hybrid DFT (HSE06) gives the neutral Ti$_{\mathrm{Hf}}$ defect in TiZrHf$_2$O$_8$ (space group P$\bar{4}$2m) (24-atom cell) a calculated largest gap near E$_F$ of 4.310 eV and a calculated gap between the highest occupied and lowest unoccupied levels of 4.310 eV. DFT (PBEsol) gives Na$_2$CO$_3$ (space group C2/m) a calculated largest gap near E$_F$ of 3.950 eV and a calculated gap between the highest occupied and lowest unoccupied levels of 3.950 eV. HSE06@PBE predicts that SnSe2 (space group I-42d) has a calculated largest gap near E$_F$ of 2.075 eV and a calculated gap between the highest occupied and lowest unoccupied levels of 2.075 eV. As measured, SnSe2 (CdI2 type (C6), P-3m1) has a band gap of 1.0 eV (indirect). DFT (PBEsol) predicts that a vanadium atom occupying a tungsten lattice site in WK$_2$O$_4$ (space group P$\bar{1}$) (1 in 4) has a calculated largest gap near E$_F$ of 3.957 eV and a calculated gap between the highest occupied and lowest unoccupied levels of 0.066 eV.